Simulation summary

We ran revM11 on Zn₃MnTe₄ (space group P4̄2m) (biaxial ε_∥ = -0.8%, (110) plane) and found that its net moment is 0.0 μB per atom.
We ran LDA on CrNb₃C₄ (space group Pm3̄m) and found that its net moment is 0.2 μB per atom.